Simulation summary

r2SCAN with spin-orbit coupling gives La₂Mg₃Sb₄ (space group No. 164) a valley splitting of the valence edge in r2SCAN of 0.000 meV.